DFT results

* methylated amorphous SiO₂ with 2.8 Si-CH₃/nm² and 1.4 OH/nm² (model of SiOCH), reaction O-H* + SiMe2Cl2 → O-SiMe2Cl* + HCl (SiMe2Cl2 = dichlorodimethylsilane), slab cell with a surface area of 1.45 nm²: r2SCAN+rVV10 (remark: this method missed its lab check on barriers; one patch of a glass that a learned potential made; the slab may have a lower form) activation barrier (from the adsorbed state) 1.12 eV, transition-state energy (relative to the separated reactants) 0.52 eV